Calculated properties

Formula  Case  Method  Remark  Shortest C-H bond length between adsorbate and surface [Å]
CH2 on H-precovered Ru(0001) at one monolayer, H in fcc hollows  molecularly adsorbed at 0.99 per nm²  rev-vdW-DF2  a bond of the surface opens  1.11